With HSE06, we obtain for an Ag–vacancy defect pair (Ag_Zn–V_Zn) in ZnO (zinc monoxide) (charge 0, spin 1/2, about Cs symmetry, nucleus: Zn with 4 O at 1.94 to 2.01 Å, 2.01 Å from the atom with the most spin, mean of 2 alike) (remark: the isotropic part lacks core polarization) a principal ⁶⁷Zn hyperfine value (smallest in size) of -14.5 MHz, a principal ⁶⁷Zn hyperfine value (middle in size) of -15.7 MHz and a principal ⁶⁷Zn hyperfine value (largest in size) of -19.4 MHz. Calculations on Os diffusion by exchange with a vacancy in Ni2Al3 (P-3m1) (on Al's site, paired with a vacancy of Al, rich limits set by the pure elements or spontaneous vacancies, ignoring other compounds) with optB86b-vdW on r2SCAN geometries (remark: the same calculation in r2SCAN missed its lab check; diffusion in real samples may be far faster) yield an activation energy of diffusion with equilibrium vacancies (Ni-rich) of 3.03 eV and an activation energy of diffusion with equilibrium vacancies (Al-rich) of 4.06 eV.